Simulation summary

| Compound | Space group | System | Functional | Remark | Maximum zone-center phonon frequency (no LO-TO splitting) [cm⁻¹] |
|---|---|---|---|---|---|
| MoTi5N6 | #164 | - | DFT (PBEsol) | without LO-TO splitting | 604 |
| ordered Sn0.25Si0.25Ge0.5 | #156 | +3% strain applied along the [1-100] axis | r2SCAN meta-GGA | without LO-TO splitting | 385 |
| ZnPtTi | #63 | - | SevenNet-l3i5 (machine-learned potential) | without LO-TO splitting | 238 |
| Ni2RhSc | #123 | with the lattice vectors of ScRhPt2 | SevenNet-0 (machine-learned potential) | without LO-TO splitting | 176 |